Relaxed structures from a DFT study of a Ga vacancy near the interface of Al2O3 on Ga-terminated GaAs(001)

They can include metastable forms and reference structures, such as a clean host or a free molecule. Learned potentials proposed many of the starting structures, and made any amorphous part.

A periodic cell (Al112As96Ga111H4O190, net moment 1 μB), relaxed in HSE06:
513
Lattice="11.3358 11.3358 0 -11.3358 11.3358 0 -0.0466 0.1965 31.2178" pbc="T T T"
Ga 8.654 8.69 0.149
O 1.757 4.113 0.218
Ga -2.678 8.684 0.152
Ga -8.772 8.821 0.235
Ga 2.565 8.822 0.212
O 1.736 15.421 0.219
Ga -11.213 11.251 0.317
Ga 0.124 11.25 0.309
Ga -3.182 14.082 0.256
Ga 8.159 14.081 0.266
Ga -5.548 16.836 0.321
Ga 5.79 16.834 0.332
Ga -6.085 11.805 0.49
Ga 5.254 11.807 0.469
Ga 2.857 14.232 0.949
Ga 2.851 2.911 0.968
As -1.534 4.294 1.391
As -1.536 15.63 1.383
As 1.248 7.156 1.466
As -4.287 7.264 1.491
As 7.051 7.266 1.483
As 1.238 18.489 1.47
As -1.456 10.049 1.733
As -7.258 10.061 1.713
As 4.087 10.057 1.691
As 9.874 10.052 1.733
As 1.323 1.344 1.911
As 1.33 12.673 1.904
As -4.387 12.8 1.873
As 6.943 12.797 1.87
As 4.357 4.442 1.958
As 4.35 15.768 1.952
Ga -2.897 5.736 2.928
Ga -2.894 17.074 2.92
Ga -0.14 2.961 3.001
Ga 2.673 5.844 3.035
Ga -5.756 8.601 3.006
Ga 5.59 8.605 2.999
Ga -0.131 14.301 2.987
Ga 2.669 17.174 3.029
Ga -0.056 8.53 3.054
Ga -0.065 19.864 3.054
Ga -2.905 11.374 3.19
Ga 8.424 11.373 3.19
Ga 2.769 11.347 3.293
Ga -8.577 11.352 3.304
Ga -5.655 14.297 3.335
Ga 5.676 14.295 3.334
As 1.304 4.35 4.448
As -1.507 7.121 4.447
As 1.302 15.691 4.448
As -1.514 18.46 4.448
As -1.523 1.555 4.51
As 4.138 7.23 4.46
As -4.361 9.952 4.523
As 6.973 9.958 4.531
As -1.512 12.899 4.501
As 4.124 18.558 4.465
As -4.231 4.428 4.577
As 1.303 9.925 4.581
As -7.157 12.845 4.618
As 4.18 12.843 4.62
As -4.224 15.769 4.569
As 1.288 21.258 4.584
Ga 2.703 2.944 5.942
Ga -0.094 5.743 5.911
Ga 5.562 5.801 5.897
Ga -2.923 8.531 5.91
Ga 8.409 8.531 5.918
Ga -0.101 11.438 5.912
Ga 11.218 11.424 5.924
Ga 2.708 14.289 5.939
Ga -0.098 17.084 5.912
Ga 5.553 17.135 5.903
Ga -2.897 2.939 5.987
Ga 2.76 8.577 5.983
Ga -5.74 11.396 5.978
Ga 5.599 11.407 5.993
Ga -2.887 14.286 5.977
Ga 2.73 19.898 5.988
As 4.157 4.363 7.32
As -1.519 10 7.31
As 9.802 9.991 7.338
As 4.145 15.708 7.339
As 1.302 1.493 7.354
As -1.485 4.343 7.381
As -4.361 7.168 7.364
As 1.32 7.152 7.354
As 6.969 7.172 7.367
As -7.185 9.989 7.37
As 4.16 10.006 7.392
As -4.322 12.844 7.35
As 1.307 12.849 7.354
As 7.005 12.852 7.386
As -1.485 15.693 7.384
As 1.28 18.498 7.388
Ga -5.78 14.248 8.741
Ga -0.107 2.901 8.792
Ga -2.937 5.743 8.781
Ga 2.755 5.762 8.769
Ga -5.774 8.587 8.793
Ga -0.097 8.605 8.752
Ga 5.564 8.584 8.811
Ga -8.617 11.394 8.773
Ga -2.908 11.417 8.756
Ga 2.739 11.443 8.784
Ga 8.415 11.405 8.788
Ga -0.106 14.253 8.795
Ga 5.557 14.28 8.778
Ga -2.944 17.086 8.786
Ga 2.721 17.099 8.785
Ga -0.151 19.929 8.826
As 1.337 4.324 10.148
As -1.52 7.187 10.169
As 4.131 7.186 10.22
As -4.341 10.024 10.161
As 1.311 10.022 10.189
As 6.97 10.026 10.209
As -7.18 12.807 10.153
As -1.518 12.821 10.212
As 9.819 12.81 10.222
As 4.15 12.858 10.202
As -4.341 15.626 10.172
As 1.282 15.696 10.187
As 6.988 15.672 10.222
As 4.125 18.524 10.212
As 1.307 21.333 10.235
As -1.629 18.541 10.268
Ga 2.698 2.855 11.54
Ga -0.057 5.771 11.543
Ga 5.559 5.697 11.554
Ga -2.958 8.598 11.578
Ga -5.744 11.423 11.598
Ga -0.08 11.434 11.642
Ga 5.58 11.436 11.643
Ga -2.97 14.194 11.646
Ga 8.38 14.206 11.646
Ga 2.691 14.272 11.574
Ga -0.151 17.111 11.605
Ga 5.56 17.121 11.615
Ga 8.268 8.638 11.748
Ga 2.731 8.656 11.655
Ga 11.232 11.412 11.674
Ga 2.71 19.911 11.69
As -1.437 4.323 12.93
As -7.191 15.574 12.882
As -4.393 7.249 13.033
As 1.327 7.152 13.026
As -7.126 10.014 13.031
As -1.53 9.977 13.009
As -1.565 15.677 12.997
As 4.096 15.69 12.961
As 1.338 1.523 13.062
As 4.237 9.975 13.081
As 9.825 9.98 13.099
As -4.393 12.8 13.108
As 6.983 12.807 13.124
As 1.331 12.881 13.055
As 1.253 18.464 13.079
As 6.819 7.081 13.151
Ga -2.892 5.748 14.223
Ga 3.035 5.862 14.29
Ga -0.157 8.532 14.42
Ga -8.496 11.466 14.433
Ga 2.906 11.528 14.398
Ga -0.131 14.324 14.435
Ga 5.445 14.283 14.396
Ga 0.055 3.115 14.464
Ga -2.954 11.313 14.476
Ga -5.806 14.348 14.463
Ga -3.033 16.957 14.483
Ga 2.711 17.033 14.457
As 4.858 7.676 14.613
Ga -5.837 8.594 14.584
Ga 8.487 11.403 14.563
Ga -0.133 19.88 14.559
As 1.354 10.085 15.609
As 6.949 15.778 15.571
As -1.381 1.623 15.806
As -1.553 7.015 15.83
As -9.804 9.94 15.785
As -1.596 12.886 15.787
As 1.58 4.481 15.927
As -7.228 12.956 15.949
As -4.684 15.935 15.892
As -1.648 18.406 15.935
As 3.961 18.517 15.9
As 7.101 10.018 15.983
As 4.091 12.985 16.011
As 1.273 15.666 15.963
As -4.298 9.936 16.067
Ga -3.269 14.317 16.872
Ga 8.228 14.272 16.895
Ga -11.093 11.575 16.975
Ga 0.066 11.613 16.975
Ga 5.574 17.13 17.049
Ga 4.968 7.288 17.086
Ga 5.923 11.754 17.122
Ga -5.556 11.72 17.224
Ga 0.182 5.992 17.279
Ga -3.214 8.008 17.322
H 4.184 5.982 17.423
Ga 8.136 8.332 17.444
Ga 0.076 17.339 17.358
Ga 2.482 2.74 17.571
Ga 2.138 9.017 17.594
Ga 2.33 14.083 17.579
Ga 2.631 19.911 17.682
O 0.736 7.771 17.901
O 3.903 8.648 17.948
O -4.372 13.072 17.901
O 6.987 13.176 17.903
O 0.881 19.026 17.933
O -4.714 7.119 17.965
H 5.001 16.034 18.046
O 6.462 7.665 18.177
O -9.983 12.605 18.172
O 1.202 12.596 18.174
O -0.239 10.434 18.422
O -2.624 3.74 18.464
O -2.622 14.966 18.467
O -0.138 21.8 18.451
O -7.031 8.383 18.649
O 4.902 11.147 18.599
O -6.547 11.214 18.714
Al -0.422 8.737 18.818
Al -0.212 20.091 18.833
O -0.033 5.078 18.881
O -2.042 8.026 18.878
O -1.912 19.464 18.918
O 2.981 3.867 18.99
O 2.8 15.204 19.001
O -0.092 16.398 18.951
O -9.006 9.978 19.221
O 2.238 10.087 19.217
Al 3.994 9.767 19.428
Al -5.547 7.595 19.548
Al -10.163 11.321 19.525
Al -3.751 13.707 19.479
Al 7.582 13.805 19.497
Al 1.02 11.371 19.567
Al -1.279 3.9 19.662
Al -1.295 15.156 19.679
Al -7.311 9.732 19.793
Al 6.007 7.646 19.933
Al 5.32 12.05 20.012
Al 4.391 15.362 20.041
Al 1.412 4.754 20.092
Al -6.098 12.092 20.127
O -4.914 15.042 20.07
O 6.399 15.11 20.102
Al 1.386 16.06 20.128
O 1.942 6.612 20.241
Al -6.878 15.307 20.15
O 4.905 17.371 20.2
O -2.145 2.325 20.281
O 0.401 3.185 20.33
O 5.056 5.904 20.264
O -4.391 12.048 20.334
O 7.007 12.103 20.314
O -2.17 13.569 20.291
O 1.885 17.899 20.3
O -4.032 6.892 20.426
O 0.349 14.472 20.363
O -5.261 9.286 20.461
O 6.357 9.361 20.518
O -3.837 18.181 20.479
Al -2.508 7.676 20.617
O 4.267 8.29 20.62
O -0.063 8.578 20.562
O 4.394 13.47 20.562
Al -2.355 19.088 20.636
O 0.031 19.933 20.61
Al -4.1 5.184 20.822
O -0.434 11.254 20.801
O 10.958 11.316 20.804
O -6.936 13.532 20.76
Al -4.051 16.452 20.815
O -2.277 4.925 20.852
Al 3.547 6.59 20.945
O -2.254 16.144 20.904
O 4.318 10.899 21.025
O -9.43 12.224 20.983
O 1.856 12.231 21.003
Al 3.471 18.001 21.04
O -2.606 9.357 21.14
O -7.492 8.416 21.167
Al -4.005 10.483 21.227
O -7.036 10.982 21.202
O 3.08 4.651 21.271
O 8.859 9.398 21.257
Al 7.483 10.571 21.259
O 3.117 15.94 21.273
Al 0.611 7.079 21.352
Al -1.583 12.443 21.39
Al 9.791 12.5 21.351
Al 0.587 18.377 21.434
Al 0.939 2.202 21.641
O 0.307 5.326 21.589
Al -0.943 9.773 21.61
Al -0.8 21.162 21.631
Al 3.459 12.41 21.669
Al 0.922 13.56 21.711
O 0.359 16.584 21.692
Al -7.919 12.471 21.843
O -1.369 18.431 22.045
O -1.481 7.139 22.07
Al 5.119 9.361 22.054
Al -6.306 9.251 22.249
O -2.755 11.56 22.254
O 8.62 11.668 22.266
Al -1.331 5.276 22.378
Al -1.301 16.556 22.406
O -4.564 5.203 22.54
O -4.554 16.517 22.527
O -0.524 1.902 22.61
O -0.553 13.164 22.645
O 2.196 2.702 22.816
O 3.629 6.712 22.77
O 6.504 10.402 22.847
O 6.081 7.919 22.933
O -4.855 10.31 22.867
O 2.13 14.122 22.865
O 3.548 17.866 22.91
Al 2.971 4.385 23.011
O 1.065 7.686 22.954
Al 2.976 15.813 23.037
O 1.071 19.006 23.038
O -5.291 7.859 23.053
O -2.302 3.867 23.317
Al -5.941 6.169 23.331
Al 5.409 6.229 23.264
O 3.7 9.43 23.31
O -0.571 9.671 23.329
O 4.032 12.171 23.322
O -4.647 13.442 23.291
O 6.693 13.458 23.264
O -2.291 15.171 23.358
O -0.517 21.044 23.361
O -7.324 12.152 23.475
Al -4.076 15.123 23.528
Al 7.244 15.136 23.526
O -7.611 9.383 23.613
O 4.635 15.711 23.613
O -6.727 15.779 23.578
Al 2.657 7.96 23.72
Al -0.667 7.605 23.803
Al -3.653 11.663 23.78
Al 7.681 11.725 23.776
Al 2.669 19.224 23.802
Al -0.656 18.937 23.85
Al -1.478 2.468 23.995
O -0.659 5.811 24.005
Al 7.14 8.912 24.036
Al -1.476 13.772 24.032
O -0.685 17.145 24.042
Al -4.194 8.854 24.103
O 1.535 11.992 24.247
Al 5.331 12.948 24.23
Al 3.115 10.89 24.312
O -9.823 12.022 24.291
Al -5.98 12.924 24.295
O 2.035 4.419 24.53
Al 0.429 10.637 24.455
Al -8.23 10.876 24.481
Al 0.414 22.006 24.526
Al 1.538 2.55 24.622
O -3.068 10.167 24.58
O 8.262 10.209 24.563
Al 1.55 13.919 24.617
O 2.041 15.792 24.587
O -2.535 7.791 24.697
O -2.523 19.16 24.662
O 1.848 9.625 24.89
O -2.553 12.704 24.861
O 8.78 12.756 24.857
O -0.168 3.081 24.968
O 5.325 6.324 25.015
O -0.163 14.407 24.984
O -6.04 6.276 25.083
O -9.542 9.709 25.077
O -4.89 11.819 25.229
O 6.434 11.864 25.209
O 6.807 15.533 25.173
O -4.526 15.555 25.159
Al -0.462 4.803 25.394
O 2.364 7.169 25.392
Al -6.324 15.822 25.355
Al 4.995 15.776 25.398
Al -0.451 16.128 25.414
O -0.264 8.173 25.53
Al -1.811 9.364 25.49
O -6.672 14.002 25.474
O 4.63 13.963 25.459
O 2.341 18.518 25.488
Al -1.84 20.724 25.493
O -5.213 8.948 25.637
O 6.106 8.972 25.566
O -0.292 19.509 25.584
O -0.663 10.75 25.82
O 4.005 11.369 25.816
O -0.725 22.121 25.843
O -7.315 11.407 25.945
Al 2.257 5.459 25.974
Al 2.255 16.797 26.042
Al 1.385 8.449 26.164
O -1.941 5.129 26.324
Al -5.486 7.323 26.345
Al 5.869 7.348 26.299
Al 5.661 10.537 26.335
O -1.938 16.461 26.333
Al 1.352 19.794 26.252
O 2.037 2.304 26.379
Al -5.67 10.515 26.391
Al -3.526 12.475 26.434
Al 7.799 12.498 26.425
O 2.02 13.602 26.364
Al -2.379 7.094 26.501
Al 3.689 13.014 26.547
Al -2.363 18.439 26.488
O 3.779 4.894 26.598
Al -7.615 13.083 26.595
Al -3.736 4.568 26.724
O 0.645 5.242 26.707
Al -3.73 15.907 26.715
O 3.769 16.19 26.652
O -3.997 6.501 26.82
O 0.631 16.564 26.753
O -3.99 17.849 26.784
O -3.413 14.112 27.036
O -2.423 8.911 27.087
O 7.923 14.12 27.054
O -2.454 20.245 27.084
O -6.719 7.234 27.593
O 4.633 7.25 27.552
Al -0.788 11.067 27.55
Al 10.534 11.086 27.569
O -4.646 11.488 27.624
O 6.691 11.484 27.597
O 2.094 9.029 27.688
Al 0.863 2.299 27.773
O 4.821 9.852 27.796
O -2.248 12.008 27.79
O 9.076 12.026 27.81
Al 0.855 13.625 27.765
O -5.282 15.876 27.789
O 6.052 15.861 27.807
O 2.092 20.342 27.78
O -6.503 9.836 27.857
O -0.659 3.168 27.988
O -1.386 6.911 27.983
O -10.641 11.893 28.026
O 0.699 11.883 28.024
O -0.664 14.492 27.991
O -1.395 18.252 27.987
Al -0.938 5.171 28.092
Al -0.939 16.511 28.092
Al 4.519 5.555 28.232
O -6.977 13.022 28.212
O 4.343 12.98 28.159
Al 3.743 8.548 28.345
Al 4.509 16.872 28.263
Al -2.319 2.659 28.436
Al -7.584 8.535 28.409
Al -2.323 13.991 28.426
O -0.315 9.689 28.518
O -0.327 21.033 28.515
O -2.71 4.52 28.741
Al 4.839 11.305 28.75
O -2.719 15.85 28.734
Al -1.664 8.539 28.761
Al -6.505 11.318 28.77
Al -1.68 19.881 28.757
Al 1.431 10.343 28.906
Al -9.91 10.355 28.92
O 1.867 2.843 29.109
O 3.027 5.39 29.053
O 1.871 14.175 29.091
O 3.013 16.736 29.086
Al -3.643 11.449 29.224
Al 7.697 11.456 29.208
Al -4.387 4.862 29.293
O -8.312 11.3 29.276
O 3.031 11.282 29.266
Al -4.393 16.199 29.283
Al 3.139 13.045 29.491
Al -8.197 13.059 29.523
O 0.101 5.346 29.569
O 0.088 16.678 29.576
O -5.665 6.021 29.737
O 5.673 6.032 29.724
O -2.913 9.835 29.708
O 8.419 9.84 29.702
Al 1.723 4.589 29.762
Al 1.707 15.914 29.767
O -3.047 13.18 29.87
O 8.29 13.187 29.88
O 3.473 8.498 30.014
O -7.808 8.486 30.085
O 6.008 11.448 30.065
O -5.331 11.451 30.086
H -0.57 0.96 30.398
H -0.576 12.297 30.397
O -1.559 7.712 30.46
O -1.565 19.054 30.458
O 1.179 10.154 30.691
O 1.179 21.488 30.701
O -4.436 15.564 30.913
O 6.911 15.568 30.925
O 3.934 13.304 31.016
Ga -0.477 6.249 31.132
O -7.409 13.305 31.051
Ga -0.488 17.591 31.131
